1. OH-terminated amorphous SiO$_2$ (4.1 OH nm⁻²), reaction Ru(acac)2(CO)2 → Ru(acac)2(CO)* + CO (Ru(acac)2(CO)2 = bis(acetylacetonato)dicarbonylruthenium) at a full inhibitor layer of acetic acid (bound by AcOH + OH* → C2H3O2* + H2O; 3.4 per nm²), less one molecule per cell,, 1.45 nm² cell, gas at 10 Pa: transition-state theory on r2SCAN+rVV10 (remark: not checked against measurements; one patch of a glass that a learned potential made; the slab has a lower form; with estimated vibrations) log10(ν / s⁻¹) of the reaction out of the adsorbed state at 250 °C 11.0, base-10 logarithm of the unimolecular rate constant from the adsorbed state in s⁻¹ at 250 °C -9.4
2. clean (0001) facet of Ru, reaction SiMe2Cl2 → SiC2H6* + Cl* + Cl* (in which further bonds part too; SiMe2Cl2 = dichlorodimethylsilane), 1.01 nm² cell, gas at 10 Pa: transition-state theory on r2SCAN+rVV10 (remark: this method missed its lab check on sticking probabilities; with estimated vibrations) log10(ν / s⁻¹) of the reaction out of the adsorbed state at 250 °C 12.3, base-10 logarithm of the unimolecular rate constant from the adsorbed state in s⁻¹ at 250 °C 7.6